Computed values

With r2SCAN, we obtain for Zn-site-doped ZnO (P63mc, [Mn]/([Mn]+[Zn]) = 6.25%, N_Mn = 2.6×10²¹ cm⁻³) (periodic charge-neutral doping, pristine r2SCAN lattice constants, SOC not included) (remark: not checked against measurements; the valence band edge is ill-defined) a computed average energy of the lowest majority-spin dopant band in the gap above the VB edge of 0.12 eV, a computed bottom of the lowest majority-spin dopant-induced band in the gap, with respect to the VBM of 0.04 eV, a computed upper edge of the lowest majority-spin in-gap impurity band above the VBM of 0.18 eV, an occupied fraction of the lowest majority-spin defect band in the energy gap of 100 %, a percentage of the lowest majority-spin impurity band in the gap residing on Mn of 68 % and a localisation on the atoms neighbouring Mn of the lowest majority-spin in-gap impurity band of 18 %.
With HSE06 on r2SCAN geometries, we obtain for Al-site-doped AlN (P63mc, [C]/([C]+[Al]) = 2.78%, N_C = 1.3×10²¹ cm⁻³) (periodic charge-neutral dopants, lattice of the undoped crystal from r2SCAN, site point group m, no spin-orbit coupling) (remark: not checked against measurements) a computed average energy of the lowest majority-spin dopant band in the gap above the VB edge of 0.84 eV, a computed bottom of the lowest majority-spin dopant-induced band in the gap, with respect to the VBM of 0.71 eV, a computed upper edge of the lowest majority-spin in-gap impurity band above the VBM of 0.92 eV, an occupied fraction of the lowest majority-spin defect band in the energy gap of 100 %, a percentage of the lowest majority-spin impurity band in the gap residing on C of 1 % and a localisation on the atoms neighbouring C of the lowest majority-spin in-gap impurity band of 68 %.
Calculations on O_P-doped InAlP2 (P-4m2) at 1.56% site fraction, 3.4×10²⁰ O/cm³ (non-SOC calculation, ordered alloy host at its undoped r2SCAN lattice constants, periodic neutral impurity array) with LAK on r2SCAN geometries (remark: not checked against measurements) yield a computed average energy of the lowest majority-spin dopant band in the gap above the VB edge of 0.51 eV, a computed bottom of the lowest majority-spin dopant-induced band in the gap, with respect to the VBM of 0.34 eV, a computed upper edge of the lowest majority-spin in-gap impurity band above the VBM of 0.57 eV, an occupied fraction of the lowest majority-spin defect band in the energy gap of 100 %, a percentage of the lowest majority-spin impurity band in the gap residing on O of 12 % and a localisation on the atoms neighbouring O of the lowest majority-spin in-gap impurity band of 41 %.
Calculations on MgZnO2 (Pmc21) with 12.5% of the Mg sites occupied by Mo (2.6×10²¹ cm⁻³) (ordered alloy, periodic array of neutral dopants, at the undoped r2SCAN lattice, site symmetry 1, no spin-orbit coupling) with TASK on r2SCAN geometries (remark: not checked against measurements; the host is distorted throughout the cell; another form is close in energy, and other methods may prefer it) yield a computed average energy of the lowest majority-spin dopant band in the gap above the VB edge of 2.04 eV, a computed bottom of the lowest majority-spin dopant-induced band in the gap, with respect to the VBM of 1.89 eV, a computed upper edge of the lowest majority-spin in-gap impurity band above the VBM of 2.22 eV, an occupied fraction of the lowest majority-spin defect band in the energy gap of 100 %, a percentage of the lowest majority-spin impurity band in the gap residing on Mo of 60 % and a localisation on the atoms neighbouring Mo of the lowest majority-spin in-gap impurity band of 19 %.